Simulation summary

With DFT-r2SCAN, we obtain for a Zn atom (bonded to 3 O; to 4 O without the defect; 1.58 Å from the defect) at an O vacancy (charge 0; the missing O was bonded to 2 Ga and 2 Zn; nearest metals Ga at 1.5 Å, Zn at 1.6 Å, Zn at 2.3 Å, Ga at 2.7 Å and Ga at 3.5 Å) in amorphous oxide with a metal composition of In:Ga:Zn = 1:3:6 (remark: such values missed their lab check; a learned potential made the glass) a ⁶⁷Zn NQCC (C_Q) of 22.3 MHz and an EFG asymmetry parameter η of 0.12.

Calculations on a Zn atom (bonded to 4 O; 3.73 Å from the defect) at an O vacancy holding two H (charge +2; as one H on metal and a hydroxyl; the missing O was bonded to 2 In and 2 Zn; nearest metals Zn at 1.9 Å, Zn at 1.9 Å, In at 2.6 Å, In at 2.9 Å and Zn at 3.3 Å) in amorphous In-Zn oxide (In:Zn = 1:5) with HSE06 on r2SCAN geometries (remark: such values missed their lab check; a learned potential made the glass) yield a ⁶⁷Zn NQCC (C_Q) of 37.7 MHz.

Calculations on a Zn atom (bonded to 4 O; 2.32 Å from the defect) at interstitial H (charge -1; as a hydroxyl; nearest metals Zn at 2.3 Å, In at 2.5 Å, Zn at 2.6 Å, In at 2.8 Å and In at 2.8 Å) in amorphous oxide with a metal composition of In:Ga:Zn = 2:1:3 with HSE06 on r2SCAN geometries (remark: such values missed their lab check; a learned potential made the glass; it may ionize in a larger cell; metals trap two of the electrons, and in HSE06 such forms are almost never as stable as charge +1) yield a ⁶⁷Zn NQCC (C_Q) of -20.8 MHz.

Calculations on a Zn atom (bonded to 4 O at 1.94 to 2.00 Å) in amorphous GaZnO_x (Ga/Zn = 2/1) (pristine structure from quench run 6) with HSE06 on r2SCAN geometries (remark: such values missed their lab check; a learned potential made the glass) yield a ⁶⁷Zn NQCC (C_Q) of 20.1 MHz.

With LAK on r2SCAN geometries, we obtain for a Zn atom (bonded to 4 O; 3.93 Å from the defect) at interstitial H (charge -1; as a hydroxyl; nearest metals In at 2.7 Å, Zn at 2.7 Å, Zn at 2.7 Å, Ga at 2.9 Å and Zn at 3.0 Å) in amorphous oxide with a metal composition of In:Ga:Zn = 2:1:2 (remark: such values missed their lab check; a learned potential made the glass; metals trap two of the electrons, and in HSE06 such forms are almost never as stable as charge +1; includes a lasting rearrangement of the glass) a ⁶⁷Zn NQCC (C_Q) of -26.1 MHz.

Calculations on a Zn atom (with a share of the trapped electrons; neighbours O at 2.02, 2.04 and 2.08 Å; nearest metal Ga at 2.56 Å; 1.73 Å from the defect) at an O vacancy (charge 0; the missing O was bonded to 1 Ga and 2 Zn; nearest metals Ga at 1.5 Å, Zn at 1.7 Å, Zn at 2.2 Å, Zn at 3.1 Å and Zn at 3.2 Å) in amorphous oxide with a metal composition of In:Ga:Zn = 1:1:4 with HSE06 on r2SCAN geometries (remark: such values missed their lab check; a learned potential made the glass) yield a ⁶⁷Zn NQCC (C_Q) of 12.6 MHz and an EFG asymmetry parameter η of 0.60.

With DFT-r2SCAN, we obtain for a Zn atom (bonded to 5 O at 1.88 to 2.29 Å) in amorphous InZnO_x (In/Zn = 2/1) (pristine structure from quench run 8) (remark: such values missed their lab check; a learned potential made the glass) a ⁶⁷Zn NQCC (C_Q) of -20.2 MHz and an EFG asymmetry parameter η of 0.50.

With DFT-r2SCAN, we obtain for a Zn atom (bonded to 6 O at 2.05 to 2.42 Å) in amorphous GaZnO_x (Ga/Zn = 5/1) (pristine structure from quench run 6) (remark: such values missed their lab check; a learned potential made the glass) a ⁶⁷Zn NQCC (C_Q) of 10.7 MHz and an EFG asymmetry parameter η of 0.74.

Calculations on a Zn atom (bonded to 4 O; 3.91 Å from the defect) (the lower in coupling of 2 such) at an O vacancy holding two H (charge +2; as one H on metal and a hydroxyl; the missing O was bonded to 4 Zn; nearest metals Zn at 1.9 Å, Zn at 2.0 Å, Zn at 2.4 Å, Zn at 2.7 Å and Zn at 3.5 Å) in amorphous GaZnO_x (Ga/Zn = 1/5) with HSE06 on r2SCAN geometries (remark: such values missed their lab check; a learned potential made the glass) yield a ⁶⁷Zn NQCC (C_Q) of -8.1 MHz.

With HSE06 on r2SCAN geometries, we obtain for a Zn atom (bonded to 4 O at 1.91 to 2.15 Å) in amorphous In-Ga-Zn oxide (In:Ga:Zn = 5:1:3) (defect-free, quenched sample 5) (remark: such values missed their lab check; a learned potential made the glass) a ⁶⁷Zn NQCC (C_Q) of -34.5 MHz.

With HSE06 on r2SCAN geometries, we obtain for a Zn atom (bonded to 4 O; 2.86 Å from the defect) at interstitial H (charge -1; as H on metal; nearest metals Ga at 1.6 Å, Zn at 2.9 Å, Zn at 3.1 Å, Ga at 3.2 Å and Zn at 3.4 Å) in amorphous GaZnO_x (Ga/Zn = 1/2) (remark: such values missed their lab check; a learned potential made the glass; usually not the lowest form at this charge) a ⁶⁷Zn NQCC (C_Q) of 23.4 MHz.

Calculations on a Zn atom (bonded to 4 O; 3.69 Å from the defect) at an O vacancy holding one H (charge -1; as H on metal; the missing O was bonded to 2 In and 2 Zn; nearest metals Zn at 1.8 Å, Zn at 1.9 Å, In at 2.1 Å, In at 2.6 Å and Zn at 3.7 Å) in amorphous oxide with a metal composition of In:Ga:Zn = 3:1:1 with DFT-r2SCAN (remark: such values missed their lab check; a learned potential made the glass; it may ionize in a larger cell; metals trap two of the electrons, and in HSE06 such forms are almost never as stable as charge +1) yield a ⁶⁷Zn NQCC (C_Q) of -28.5 MHz and an EFG asymmetry parameter η of 0.19.

With HSE06 on r2SCAN geometries, we obtain for a Zn atom (with a share of the trapped electrons; neighbours O at 1.93, 2.08 and 2.13 Å; nearest metal Zn at 2.46 Å; 1.64 Å from the defect) at an O vacancy with one H 2.7 Å away (charge -1; as H on metal; the missing O was bonded to 1 In and 3 Zn; the metals nearest to the vacant site are Zn at 1.6 Å, Zn at 1.8 Å, In at 2.0 Å, Zn at 2.2 Å and Zn at 3.1 Å) in amorphous oxide with a metal composition of In:Ga:Zn = 5:1:6 (remark: such values missed their lab check; a learned potential made the glass; it may ionize in a larger cell; metals trap two of the electrons, and in HSE06 such forms are almost never as stable as charge +1) a ⁶⁷Zn NQCC (C_Q) of -18.0 MHz and an EFG asymmetry parameter η of 0.81.

Calculations on a Zn atom (bonded to 5 O; 2.35 Å from the defect) at interstitial H (charge +1; as a hydroxyl; nearest metals Zn at 2.4 Å, Zn at 2.5 Å, Zn at 2.5 Å, In at 2.6 Å and Zn at 2.6 Å) in amorphous InZnO_x (In/Zn = 1/2) with DFT-r2SCAN (remark: such values missed their lab check; a learned potential made the glass; the sign means little, as η is near 1) yield a ⁶⁷Zn NQCC (C_Q) of -22.0 MHz and an EFG asymmetry parameter η of 0.90.

With LAK on r2SCAN geometries, we obtain for a Zn atom (bonded to 4 O; 3.38 Å from the defect) at an O vacancy holding one H (charge +1; as H on metal; the missing O was bonded to 3 In; nearest metals In at 1.9 Å, In at 2.3 Å, In at 2.6 Å, Zn at 3.3 Å and Zn at 3.3 Å) in amorphous InZnO_x (In/Zn = 1/1) (remark: such values missed their lab check; a learned potential made the glass; includes a lasting rearrangement of the glass) a ⁶⁷Zn NQCC (C_Q) of 22.5 MHz.

With HSE06 on r2SCAN geometries, we obtain for a Zn atom (bonded to 4 O; 3.43 Å from the defect) at interstitial H (charge +1; as a hydroxyl; nearest metals In at 2.5 Å, In at 2.5 Å, In at 2.6 Å, In at 3.1 Å and Ga at 3.3 Å) in amorphous oxide with a metal composition of In:Ga:Zn = 3:2:1 (remark: such values missed their lab check; a learned potential made the glass) a ⁶⁷Zn NQCC (C_Q) of 19.0 MHz.

With LAK on r2SCAN geometries, we obtain for a Zn atom (bonded to 4 O; 3.69 Å from the defect) at an O vacancy (charge +2; the missing O was bonded to 1 In and 3 Zn; nearest metals Zn at 2.2 Å, Zn at 2.2 Å, In at 2.6 Å, Zn at 2.6 Å and Zn at 3.5 Å) in amorphous InZnO_x (In/Zn = 1/3) (remark: such values missed their lab check; a learned potential made the glass) a ⁶⁷Zn NQCC (C_Q) of -18.0 MHz.

Calculations on a Zn atom (bonded to 4 O; 3.70 Å from the defect) at an O vacancy holding two H (charge 0; as two H on metals; the missing O was bonded to 2 Ga and 2 Zn; nearest metals Zn at 1.9 Å, Ga at 2.0 Å, Ga at 2.1 Å, Zn at 2.4 Å and Zn at 3.4 Å) in amorphous oxide with a metal composition of In:Ga:Zn = 1:3:2 with LAK on r2SCAN geometries (remark: such values missed their lab check; a learned potential made the glass) yield a ⁶⁷Zn NQCC (C_Q) of 23.7 MHz.

With DFT-r2SCAN, we obtain for a Zn atom (bonded to 4 O; 3.31 Å from the defect) at interstitial H (charge -1; as H on metal; nearest metals In at 1.8 Å, In at 2.1 Å, In at 2.8 Å, Ga at 3.1 Å and In at 3.2 Å) in amorphous In-Ga-Zn oxide (In:Ga:Zn = 2:1:1) (remark: such values missed their lab check; a learned potential made the glass; usually not the lowest form at this charge) a ⁶⁷Zn NQCC (C_Q) of 38.9 MHz and an EFG asymmetry parameter η of 0.18.

Calculations on a Zn atom (bonded to 5 O; 2.50 Å from the defect) at interstitial H (charge +1; as a hydroxyl; nearest metals Zn at 2.3 Å, Zn at 2.4 Å, Zn at 2.5 Å, Ga at 2.6 Å and In at 2.9 Å) in amorphous InGaZnO4 (cooled at 3 K/ps) with DFT-r2SCAN (remark: such values missed their lab check; a learned potential made the glass; includes a lasting rearrangement of the glass; the sign means little, as η is near 1) yield a ⁶⁷Zn NQCC (C_Q) of -10.8 MHz and an EFG asymmetry parameter η of 0.98.

Calculations on a Zn atom (bonded to 4 O at 1.91 to 1.99 Å) in amorphous GaZnO_x (Ga/Zn = 1/1) (pristine structure from quench run 7) with HSE06 on r2SCAN geometries (remark: such values missed their lab check; a learned potential made the glass) yield a ⁶⁷Zn NQCC (C_Q) of 19.4 MHz.

With LAK on r2SCAN geometries, we obtain for a Zn atom (bonded to 4 O; 2.84 Å from the defect) at interstitial H (charge -1; as H on metal; nearest metals In at 1.7 Å, Ga at 2.6 Å, In at 2.7 Å, Ga at 2.8 Å and Zn at 2.8 Å) in amorphous oxide with a metal composition of In:Ga:Zn = 1:4:1 (remark: such values missed their lab check; a learned potential made the glass; usually not the lowest form at this charge) a ⁶⁷Zn NQCC (C_Q) of 14.9 MHz.

With HSE06 on r2SCAN geometries, we obtain for a Zn atom (bonded to 4 O; 2.55 Å from the defect) at interstitial H (charge -1; as a hydroxyl; nearest metals Zn at 2.5 Å, Zn at 2.6 Å, Ga at 2.7 Å, In at 2.9 Å and Zn at 3.0 Å) in amorphous oxide with a metal composition of In:Ga:Zn = 1:1:2 (remark: such values missed their lab check; a learned potential made the glass; metals trap two of the electrons, and in HSE06 such forms are almost never as stable as charge +1; includes a lasting rearrangement of the glass) a ⁶⁷Zn NQCC (C_Q) of 19.2 MHz.